First-principles data

compound & case & functional & zero-point correction to the activation barrier [eV] \\
\hline
W(110) with a terrace Cl coverage of 3.5 nm⁻² & etch step *WOCl2 + *Cl → WOCl3(g) (the W is an adatom, and takes Cl from the terrace), 1.13 nm² slab cell & r²SCAN+rVV10 & 0.00 \\